RPBE run on Li₂CuW₂O₈ (P1̄), N_{O} center (next to 1 Li and 1 W), doped with 12.5% nitrogen finished: calculated maximum bandgap in the neighbourhood of the Fermi energy = 2.117 eV, calculated energy gap between occupied and unoccupied states = 0.514 eV
HSE run on Na₆Cl₅Br (C2/m) finished: calculated maximum bandgap in the neighbourhood of the Fermi energy = 5.885 eV, calculated energy gap between occupied and unoccupied states = 5.885 eV
PBE+D3(BJ) run on 2H-molybdenum diselenide, Va_{Se}[0] center, 24 atoms per supercell finished: calculated maximum bandgap in the neighbourhood of the Fermi energy = 0.233 eV, calculated energy gap between occupied and unoccupied states = 0.233 eV; vs experimental value: undoped MoSe2 (2H, P63/mmc): band gap = 1.1 eV (indirect, bulk)
HSE run on GeSnO₄ (P2₁/c) finished: calculated maximum bandgap in the neighbourhood of the Fermi energy = 2.524 eV, calculated energy gap between occupied and unoccupied states = 2.524 eV
r²SCAN run on ZnGaPS (R3m) finished: calculated maximum bandgap in the neighbourhood of the Fermi energy = 2.284 eV, calculated energy gap between occupied and unoccupied states = 2.284 eV
DFT-LDA run on MoSeTe (P6̄m2), -0.75% biaxial strain in the (0001) plane finished: calculated maximum bandgap in the neighbourhood of the Fermi energy = 0.454 eV, calculated energy gap between occupied and unoccupied states = 0.454 eV
GGA-PBEsol run on Y₂TaNbO₈ (C2), Va_{Y}[0] center (site 2 of 2), 24 atoms per supercell (remark: doubtful: the cell, or its vacuum, may be too small for this result) finished: calculated maximum bandgap in the neighbourhood of the Fermi energy = 3.049 eV, calculated energy gap between occupied and unoccupied states = 0.000 eV
HSE06@PBE run on SnGeSi2O8 (Cmm2) finished: calculated maximum bandgap in the neighbourhood of the Fermi energy = 3.984 eV, calculated energy gap between occupied and unoccupied states = 3.984 eV
MS2 run on InGaS₂ (P6̄m2), Sn_{Ga} center, 1/8 substitution finished: calculated maximum bandgap in the neighbourhood of the Fermi energy = 1.036 eV, calculated energy gap between occupied and unoccupied states = 0.000 eV
GGA-PBEsol run on LiAgTa₂O₆ (R3), Mo_{Ta} center (site 1 of 2), 1/8 substitution finished: calculated maximum bandgap in the neighbourhood of the Fermi energy = 1.249 eV, calculated energy gap between occupied and unoccupied states = 0.000 eV
PBE+D4 run on calcium fluoride (I4/mmm), Va_{Ca}[0] center, +1% biaxial strain in the (001) plane, 24-atom supercell finished: calculated maximum bandgap in the neighbourhood of the Fermi energy = 7.156 eV, calculated energy gap between occupied and unoccupied states = 0.000 eV; vs experimental value: undoped CaF2 (Fm-3m): band gap = 12.2 eV
HSE06@PBE run on sodium carbonate (P1̄), Va_{C}[0] center, 36 atoms per supercell finished: calculated maximum bandgap in the neighbourhood of the Fermi energy = 4.782 eV, calculated energy gap between occupied and unoccupied states = 4.782 eV
PBEsol+D3 run on GeSi5N8 (Pm) finished: calculated maximum bandgap in the neighbourhood of the Fermi energy = 4.016 eV, calculated energy gap between occupied and unoccupied states = 4.016 eV
r²SCAN run on La₂TaNbO₈ (C2) finished: calculated maximum bandgap in the neighbourhood of the Fermi energy = 4.205 eV, calculated energy gap between occupied and unoccupied states = 4.205 eV
HSE run on InGaSSe (P6̄m2) finished: calculated maximum bandgap in the neighbourhood of the Fermi energy = 1.588 eV, calculated energy gap between occupied and unoccupied states = 1.588 eV
r²SCAN+rVV10 run on Sn₂S₃Se (P3m1) finished: calculated maximum bandgap in the neighbourhood of the Fermi energy = 0.885 eV, calculated energy gap between occupied and unoccupied states = 0.885 eV
HSE run on TiSn₄S₁₀, 2D slab finished: calculated maximum bandgap in the neighbourhood of the Fermi energy = 1.509 eV, calculated energy gap between occupied and unoccupied states = 1.509 eV
HSE run on Pb₃ZrTi₂O₉ (P4mm), In_{Pb} center (site 3 of 3), 1/6 substitution finished: calculated maximum bandgap in the neighbourhood of the Fermi energy = 0.355 eV, calculated energy gap between occupied and unoccupied states = 0.000 eV
r²SCAN run on Ga₂AlAs₂Sb (Imm2), Va_{Al}[0] center, 30 atoms per supercell finished: calculated maximum bandgap in the neighbourhood of the Fermi energy = 0.396 eV, calculated energy gap between occupied and unoccupied states = 0.000 eV
r²SCAN+D3(BJ)-ATM run on WMo₃S₈ (Pmm2) finished: calculated maximum bandgap in the neighbourhood of the Fermi energy = 1.044 eV, calculated energy gap between occupied and unoccupied states = 1.044 eV
mBJ run on ScInAl₂N₄ (I4̄), -1% biaxial strain in the (001) plane finished: calculated maximum bandgap in the neighbourhood of the Fermi energy = 3.638 eV, calculated energy gap between occupied and unoccupied states = 3.638 eV
PBE0 run on InGa3TeSe3 (P3m1), Bi substituting for Se (site 2 of 3), 8.33% Bi finished: calculated maximum bandgap in the neighbourhood of the Fermi energy = 0.922 eV, calculated energy gap between occupied and unoccupied states = 0.000 eV
GGA-PBEsol run on CdZnS₂ (P3m1), Sb_{Cd} center, doped with 11.1% antimony (remark: doubtful: the moment doesn't fit the electron count, so bands are partly filled on this k-mesh) finished: calculated maximum bandgap in the neighbourhood of the Fermi energy = 1.199 eV, calculated energy gap between occupied and unoccupied states = 0.000 eV
PBE0+D4 run on HgZn7S6Se2 (Cm), neutral Zn-on-S antisite (site 5 of 6), 32-atom cell finished: calculated maximum bandgap in the neighbourhood of the Fermi energy = 1.388 eV, calculated energy gap between occupied and unoccupied states = 0.648 eV